{"formula": "SnSi6C7", "sg": "R3m, rhombohedral", "xc": "GFN1-xTB (tight binding)", "bulk modulus K [GPa]": 201}
{"formula": "HfSnGeSi3N8", "sg": "Pm, monoclinic", "xc": "PET-OMAD-S (machine-learned potential)", "bulk modulus K [GPa]": 153}
{"formula": "Ca2HfZrS6", "sg": "Pmc2_1, orthorhombic", "xc": "MACE-MPA-0 (machine-learned potential)", "bulk modulus K [GPa]": 53}
{"formula": "Bi2Sb2Se3Te3", "sg": "Cm, monoclinic", "xc": "MACE-MPA-0+D3(BJ) (machine-learned potential)", "bulk modulus K [GPa]": 31}
{"formula": "cubic barium stannate", "xc": "r2SCAN+D3(BJ)", "bulk modulus K [GPa]": 168, "measured": "bulk modulus 145.87 GPa (cubic, ceramic, 298 K, about 95% dense, derived from measured E and G)"}
{"formula": "CuAu-type copper gallium diselenide", "xc": "LDA", "bulk modulus K [GPa]": 76, "measured": "CuGaSe2 (chalcopyrite, I-42d): bulk modulus 71 GPa"}
{"formula": "InGa2AlP3Sb", "sg": "Pm, monoclinic", "xc": "MACE-MPA-0+D3(BJ) (machine-learned potential)", "bulk modulus K [GPa]": 72}
{"formula": "HfZrTi2N2", "sg": "Cmmm, orthorhombic", "xc": "PBEsol", "bulk modulus K [GPa]": 206}
{"formula": "Na4Ag4Se2TeS", "sg": "I4mm, tetragonal", "xc": "LDA", "bulk modulus K [GPa]": 45}
{"formula": "Cd2MgZnS3Te", "sg": "Pm, monoclinic", "xc": "PET-MAD-S 1.6 (machine-learned potential)", "bulk modulus K [GPa]": 55}
{"formula": "zinc-blende GaAs", "sg": "F-43m", "xc": "PET-OMat-S (machine-learned potential)", "bulk modulus K [GPa]": 59, "measured": "bulk modulus 74.8 GPa (zincblende)"}
{"formula": "La2Pd2Pt2Ga3Al3", "sg": "P-3m1, trigonal", "xc": "PET-MAD-S 1.6 (machine-learned potential)", "bulk modulus K [GPa]": 103}
{"formula": "TiSiN2O", "sg": "Cc, monoclinic", "xc": "PBEsol", "bulk modulus K [GPa]": 108}
{"formula": "CuNi3", "sg": "Pm-3m, cubic", "xc": "PBEsol", "bulk modulus K [GPa]": 214}
{"formula": "HgZn5Te6", "sg": "Cm", "xc": "SevenNet-0 (machine-learned potential)", "bulk modulus K [GPa]": 41}
{"formula": "LaY3P4", "sg": "I4/mmm", "xc": "MACE-MPA-0 (machine-learned potential)", "bulk modulus K [GPa]": 84}
{"formula": "CdSnSiGeO7", "sg": "P1, triclinic", "xc": "MACE-MPA-0 (machine-learned potential)", "bulk modulus K [GPa]": 134}
{"formula": "SnGeSi4O12", "sg": "C2", "xc": "MACE-MPA-0 (machine-learned potential)", "bulk modulus K [GPa]": 36}
{"formula": "Zr3WO8", "sg": "P-4m2", "xc": "PET-OMat-S (machine-learned potential)", "bulk modulus K [GPa]": 184}
{"formula": "MnVO4", "sg": "Cmmm, orthorhombic", "xc": "PBEsol", "bulk modulus K [GPa]": 220}
{"formula": "Fe4Ni", "sg": "I4/m, tetragonal", "xc": "MACE-MPA-0 (machine-learned potential)", "bulk modulus K [GPa]": 183, "measured": "Fe0.8Ni0.2 (alloy, ε (hcp), P63/mmc): bulk modulus 171.8 GPa (high-pressure phase, extrapolated to zero pressure, diamond-anvil XRD)"}
{"formula": "PdNi4", "sg": "R-3m, rhombohedral", "xc": "MEAM (force field)", "bulk modulus K [GPa]": 187}
{"formula": "Ga6P3SbAs2", "sg": "Pm, monoclinic", "xc": "PBEsol", "bulk modulus K [GPa]": 72}
{"formula": "MgZnSn2O6", "sg": "R3, rhombohedral", "xc": "PBE", "bulk modulus K [GPa]": 141}